## CoTeO4 (P21/c)
r²SCAN+rVV10 results
spin polarisation of a current along its best direction: 0.0 %
largest altermagnetic splitting: 0.00 eV
mean altermagnetic splitting: 0.000 eV
lead of the best altermagnetic order over the best other: -9.5 meV per magnetic atom

## Na2MnH2O (Cmc21)
r2SCAN results
spin polarisation of a current along its best direction: 0.0 %
largest altermagnetic splitting: 0.00 eV
mean altermagnetic splitting: 0.000 eV
lead of the best altermagnetic order over the best other: -1.2 meV per magnetic atom

## Mn$_3$SeS$_2$ (Imm2, #44)
r2SCAN results
spin polarisation of a current along its best direction: 0.0 %
largest altermagnetic splitting: 0.00 eV
mean altermagnetic splitting: 0.000 eV

## CoCrBr$_4$ (P2$_1$2$_1$2, #18)
r²SCAN+U+rVV10 results
spin polarisation of a current along its best direction: 0.0 %
largest altermagnetic splitting: 0.00 eV
mean altermagnetic splitting: 0.000 eV
lead of the best altermagnetic order over the best other: -12.9 meV per magnetic atom

## NaCu$_3$O$_4$ (Pm$\bar{3}$n, #223)
r2SCAN results
spin polarisation of a current along its best direction: 0.0 %
largest altermagnetic splitting: 0.00 eV
mean altermagnetic splitting: 0.000 eV

## MgFe$_3$O$_2$(PO$_4$)$_2$ (P2$_1$/m, #11)
r²SCAN+U results
spin polarisation of a current along its best direction: 0.0 %
largest altermagnetic splitting: 0.00 eV
mean altermagnetic splitting: 0.000 eV
lead of the best altermagnetic order over the best other: -16.6 meV per magnetic atom

## SrMgMnSb$_2$ (C2, #5)
r2SCAN results
spin polarisation of a current along its best direction: 0.0 %
largest altermagnetic splitting: 0.00 eV
mean altermagnetic splitting: 0.000 eV
lead of the best altermagnetic order over the best other: -14.4 meV per magnetic atom

## BaCeMo2O6 (P2_1, monoclinic)
r²SCAN+U results
spin polarisation of a current along its best direction: 0.0 %
largest altermagnetic splitting: 0.00 eV
mean altermagnetic splitting: 0.000 eV
lead of the best altermagnetic order over the best other: 0.0 meV per magnetic atom

## CrVF$_5$ (C2/c, #15)
r²SCAN+U+rVV10 results
spin polarisation of a current along its best direction: 0.0 %
largest altermagnetic splitting: 0.00 eV
mean altermagnetic splitting: 0.000 eV
lead of the best altermagnetic order over the best other: -8.2 meV per magnetic atom

## CrTiBr$_6$ (P$\bar{3}$1c, #163)
r²SCAN+rVV10 results
spin polarisation of a current along its best direction: 0.0 %
largest altermagnetic splitting: 0.00 eV
mean altermagnetic splitting: 0.000 eV

## NaMnSeS (Pmmn)
r2SCAN results
spin polarisation of a current along its best direction: 0.0 %
largest altermagnetic splitting: 0.00 eV
mean altermagnetic splitting: 0.000 eV

## NaBiCu2O4 (P4/nmm)
r2SCAN results
spin polarisation of a current along its best direction: 0.0 %
largest altermagnetic splitting: 0.00 eV
mean altermagnetic splitting: 0.000 eV
lead of the best altermagnetic order over the best other: -4.9 meV per magnetic atom

## NiF$_3$ (nickel trifluoride) (C2/c, #15)
r²SCAN+U results
spin polarisation of a current along its best direction: 0.0 %
largest altermagnetic splitting: 0.00 eV
mean altermagnetic splitting: 0.000 eV
lead of the best altermagnetic order over the best other: -433.8 meV per magnetic atom

## NaNiO$_2$ (sodium nickel oxide) (Cc, #9)
r²SCAN+U results
spin polarisation of a current along its best direction: 0.0 %
largest altermagnetic splitting: 0.00 eV
mean altermagnetic splitting: 0.000 eV
lead of the best altermagnetic order over the best other: -0.7 meV per magnetic atom

## Sr2MnRuO6 (P4/mcc)
r2SCAN results
spin polarisation of a current along its best direction: 0.0 %
largest altermagnetic splitting: 0.00 eV
mean altermagnetic splitting: 0.000 eV
lead of the best altermagnetic order over the best other: -63.1 meV per magnetic atom

## tetragonal SrCuO$_2$
r2SCAN results
spin polarisation of a current along its best direction: 0.0 %
largest altermagnetic splitting: 0.00 eV
mean altermagnetic splitting: 0.000 eV